DFT results

beta-gallium sesquioxide, Al–O complex (Al_Ga–O_i), ground-state structure at each charge state q
functional: DD-r²SCAN
remark: the supercell may bias an open shell's anisotropy; not checked against measurements
∂E^f/∂ε_biax, (001) plane, tensile ε > 0, q = +1, EF = VBM: -94 meV/%
first derivative of the defect formation energy with respect to tensile strain, [100] uniaxial stress, q = +1, Fermi level pinned at the top of the valence band: -5 meV/%

perovskite-type CaTiO3 in which zirconium replaces 2 of the titanium atoms in 8 formula units, P21, one SQS, σij = 0, pseudocubic frame with a ≤ b ≤ c
functional: r²SCAN+rVV10
remark: not checked against measurements; functionals give different space groups
lattice constant a: 3.854 Å
b-axis lattice constant: 3.864 Å
cell parameter along the c axis: 3.870 Å
formula-unit volume: 57.61 Å³
mean interoctahedral B–X–B bond angle: 151.3 degrees
largest departure of a unit-cell angle from 90°: 1.3 degrees

amorphous In-Ga-Zn oxide (In:Ga:Zn = 1:2:1), O atom (bonded to 1 In and 2 Ga; 2.98 Å from the defect) at an O vacancy (charge +2; the missing O was bonded to 1 In and 2 Ga; nearest metals Ga at 2.1 Å, In at 2.4 Å, Ga at 2.5 Å, Ga at 3.2 Å and Ga at 3.4 Å)
functional: r²SCAN
remark: such values missed their lab check; a learned potential made the glass
¹⁷O C_Q: 5.75 MHz
EFG asymmetry parameter η: 0.83

SnNb3S6 [P6_3/mcm], relaxed using the r2SCAN functional
functional: r²SCAN with spin–orbit coupling
specific Sharvin conductance, (0001) plane: 0.0389 ×10¹⁵ S/m²
specific Sharvin conductance, (10-10) plane: 0.249 ×10¹⁵ S/m²
specific Sharvin conductance, (11-20) plane: 0.249 ×10¹⁵ S/m²
specific Sharvin conductance, (10-11) plane: 0.236 ×10¹⁵ S/m²

polar orthorhombic Pca21 phase of ZrO2 in which strontium replaces 6.25% of the cations, filling consecutive cation planes normal to c one at a time, and 3.12% of the oxygen atoms are removed for charge balance, fully relaxed Zr30Sr2O62 supercell
functional: r²SCAN
remark: not checked against measurements
average high-frequency dielectric constant ε∞: 4.90

gas-phase dissociation Zn(allyl)Cl → Zn(allyl) + Cl
functional: ωB97M-V//ωB97X-D3(BJ)
remark: not checked against measurements
dissociation energy at 0 K: 4.58 eV

HfO2 (hafnium(IV) oxide) [Pca2_1], substitutional Sn impurity at the Hf site (SnHf)
functional: r²SCAN with HSE06 band edges
ZPL (h⁺ capture at q = -2): 4.17 eV
reorganisation energy λ for hole capture by a centre of charge -2: 1.13 eV
mean phonon energy of the q → q + 1 hole-capture transition with q = -2: 62 meV
Huang–Rhys factor S (lower bound, hole capture, q = -2): 18.2
crossing-point barrier for nonradiative multiphonon hole capture by the center in charge state -2: 2.06 eV
FWHM at 300 K of the luminescence from hole capture by a centre of charge -2: 0.68 eV

AlH(CH3)I* → AlHI* + CH3* on Al-terminated Al3Ta(110)
functional: harmonic transition-state theory on optB88-vdW//rev-vdW-DF2
remark: the same calculation in rev-vdW-DF2 missed its lab check on barriers; the saddle has no imaginary mode on a rigid slab
log10 of the forward rate constant in s⁻¹ at 200 °C: 3.0
log10 of the forward rate constant in s⁻¹ at 300 °C: 4.6
log10 of the forward rate constant in s⁻¹ at 400 °C: 5.7
300 °C reverse rate constant per site at unit coverages, log10(k/s⁻¹): 9.8
log10 of the reactive sticking coefficient at 300 °C: 0.0